{"formula": "amorphous InGaZnO4 of low density (4.75 g/cm³)", "case": "O atom (bonded to 3 Ga at 1.88 to 2.04 Å), defect-free, quenched sample 7", "xc": "HSE06 on r²SCAN geometries", "remark": "such values missed their lab check; a learned potential made the glass", "¹⁷O quadrupolar coupling constant C_Q [MHz]": 5.94}